First-principles data

Within LDA+U, CaPbC₂O₆ [R3̄, rhombohedral] (fixed CaCdC₂O₆ cell) is found to have a calculated band-gap energy of 4.02 eV. SnSi₃ [P3m1, trigonal] (biaxially strained by +0.8% in the (0001) plane) was studied in PBE, where its strain energy E_s equals 1.445 meV/atom and its mean in-plane stress (negative in compression) equals 1.232 GPa. A nanosheet of niobium disulfide (NbS₂) (+1.5% in-plane biaxial strain) was studied in PET-OMAD-S (machine-learned potential), where its strain energy E_s equals 4.217 meV/atom and its mean in-plane 2D stress (positive = tensile) equals 1.377 N/m. Within LDA, InAlSb₂ [P3m1, trigonal] (+1% axial strain in the [112̄0] direction) is found to have a lowest zone-center optical phonon frequency (negative if imaginary) of 37.08 cm-1. Within AM05, TiNbN2 [C2/m] (+0.75% uniaxial strain along [010]) is found to have an average volume per atom of 10.0 A^3/atom. Within PBE, cubic perovskite strontium titanate (remark: doubtful) is found to have a hole effective mass m_h* harmonically averaged over directions of 1.183 m0. Within r2SCAN, AgCuNiSn [Pmm2] (remark: doubtful: it relaxed to a cell whose proportions differ from the given one's by over 8%) is found to have a near-Fermi-level density of states (DOS, window half-width ≈ 0.2 eV) of 0.370 states/eV per atom. ZrMoSi₄ [P2, monoclinic] (biaxially strained by -0.8% in the (010) plane) was studied in PBEsol, where its average volume per atom equals 14.5 A^3/atom.